| Formula | System | Method | Remark | Result |
|---|---|---|---|---|
| bare TiN(100) slab | reaction C2H5S* → C2H4 + S* + H* at a full inhibitor layer of diethyl sulfide (bound by Et2S → C2H5S* + C2H5*; 2.2 per nm²), simulation cell cross-section 1.78 nm² | r²SCAN+rVV10 | - | length of the new H-N bond in the product 1.05 Å |
| β-Si3N4(0001) with 6.0 OH and 6.0 NH per nm², carrying the product of O-H* + Mo(MeCp)(CO)2(NO) → O-Mo(CO)2(NO)* + MeCpH | reaction Mo(CO)2(NO)* + H2 → MoH(CO)2(NO)* + H* (with that H on an atom that held the fragment), simulation cell cross-section 1.50 nm² | r²SCAN+rVV10 | the precursor's own reaction is doubtful; the slab has a lower form | length of the new H-N bond in the product 1.05 Å; length of the new Mo-H bond in the product 1.84 Å |
| pristine cubic TaN(100), distorted | reaction EtOH → OEt* + H* (by O-H scission, with the H going to the surface's N; EtOH = ethanol), simulation cell cross-section 1.54 nm² | r²SCAN+rVV10 | a structure isn't fully relaxed; the ideal slab's distortion is peculiar to this cell | length of the new H-N bond in the product 1.03 Å |